DFT results

According to PBEsol + non-self-consistent spin-orbit coupling on rescaled r2SCAN geometries, a free-standing 0.67 nm thick (111) film of Ir [Fm-3m] (3 atomic layers, with 7.8 N atoms/nm² adsorbed in an ordered layer on the top face, 300 K, current along [10-1]) (remark: not checked against measurements) has a ballistic Landauer conductance per unit width at μ − EF = -0.2 eV of 10.9 G₀/nm, a ballistic Landauer conductance per unit width at μ − EF = -0.1 eV of 11.2 G₀/nm, a ballistic Landauer conductance per unit width at μ − EF = +0.1 eV of 10.2 G₀/nm and a ballistic Landauer conductance per unit width at μ − EF = +0.2 eV of 9.69 G₀/nm.
At the PBEsol on rescaled r2SCAN geometries level, a freestanding 1.05 nm (110) film of cubic AlRu [Pm-3m] (thickness: 5 atomic layers, top-side adsorbate: ordered N at 7.9 atoms/nm², temperature: 300 K, transport direction: [1-10]) (remark: not checked against measurements; functionals differ widely on its moments) shows a ballistic Landauer conductance per unit width at μ − EF = -0.2 eV of 9.33 G₀/nm, a ballistic Landauer conductance per unit width at μ − EF = -0.1 eV of 8.24 G₀/nm, a ballistic Landauer conductance per unit width at μ − EF = +0.1 eV of 6.15 G₀/nm and a ballistic Landauer conductance per unit width at μ − EF = +0.2 eV of 4.91 G₀/nm.
At the RPBE on rescaled r2SCAN geometries level, a free-standing 0.63 nm thick (100) film of Mo [Im-3m] (4 atomic layers, with 10.1 H atoms/nm² adsorbed in an ordered layer on the top face, 300 K, current along [011]) (remark: not checked against measurements) shows a width-normalized ballistic conductance of 8.43 G₀/nm, a ballistic conductance normalised to cross-sectional area of 1.03 ×10¹⁵ S/m², a ratio of ballistic conductance per cross-sectional area to that of the bulk of 0.881 and a (σ/τ)/(σ/τ)_bulk at equal constant τ of 0.466.
At the r2SCAN level, a freestanding 0.23 nm (110) film of tetragonal MoSi2 [I4/mmm] (1 monolayer, 300 K, transport along [1-1-1]) (remark: not checked against measurements; magnetic here, unlike the bulk, perhaps spuriously) shows a ballistic Landauer conductance per unit width at μ − EF = -0.2 eV of 4.47 G₀/nm, a ballistic Landauer conductance per unit width at μ − EF = -0.1 eV of 4.60 G₀/nm, a ballistic Landauer conductance per unit width at μ − EF = +0.1 eV of 5.15 G₀/nm and a ballistic Landauer conductance per unit width at μ − EF = +0.2 eV of 4.97 G₀/nm.
At the RPBE on rescaled r2SCAN geometries level, a free-standing 1.21 nm thick (110) film of NiAl [Pm-3m] (6 atomic layers, with 8.6 O atoms/nm² adsorbed in an ordered layer on the top face, 300 K, current along [1-10]) (remark: not checked against measurements) shows a width-normalized ballistic conductance of 7.70 G₀/nm, a ballistic conductance normalised to cross-sectional area of 0.483 ×10¹⁵ S/m², a ratio of ballistic conductance per cross-sectional area to that of the bulk of 0.484, a (σ/τ)/(σ/τ)_bulk at equal constant τ of 0.328 and a ballistic conductance relative to the clean film along the same crystal direction of 0.554.
According to PBEsol on rescaled r2SCAN geometries, a freestanding 1.71 nm (100) film of cubic Rh [Fm-3m] (9 ML, T = 300 K, I ∥ [001]) (remark: not checked against measurements) has a width-normalized ballistic conductance of 41.1 G₀/nm, a ballistic conductance normalised to cross-sectional area of 1.87 ×10¹⁵ S/m², a ratio of ballistic conductance per cross-sectional area to that of the bulk of 0.783 and a (σ/τ)/(σ/τ)_bulk at equal constant τ of 0.600.
At the r2SCAN level, a freestanding 0.8 nm (0001) film of hexagonal MoP [P-6m2] (conduction along [11-20] at 300 K, ordered array of 5.5 hydrogen adatoms per nm² on the upper face of 5 atomic layers ending in molybdenum on both sides) (remark: not checked against measurements; magnetic here, unlike the bulk, perhaps spuriously; functionals differ widely on its moments) shows a ballistic Landauer conductance per unit width at μ − EF = -0.2 eV of 7.30 G₀/nm, a ballistic Landauer conductance per unit width at μ − EF = -0.1 eV of 5.73 G₀/nm, a ballistic Landauer conductance per unit width at μ − EF = +0.1 eV of 5.82 G₀/nm and a ballistic Landauer conductance per unit width at μ − EF = +0.2 eV of 5.11 G₀/nm.
According to r2SCAN, a freestanding 3.07 nm (111) film of cubic CoSi2 [Fm-3m] (30 atomic planes, both sides ending in Si 0.77 Å above the adjacent Co plane as cut, ordered F overlayer adsorbed on the upper side at 8.2 atoms nm⁻², current in the [10-1] direction at 300 K) (remark: not checked against measurements) has a ballistic Landauer conductance per unit width at μ − EF = -0.2 eV of 30.8 G₀/nm, a ballistic Landauer conductance per unit width at μ − EF = -0.1 eV of 30.2 G₀/nm, a ballistic Landauer conductance per unit width at μ − EF = +0.1 eV of 26.5 G₀/nm and a ballistic Landauer conductance per unit width at μ − EF = +0.2 eV of 23.9 G₀/nm.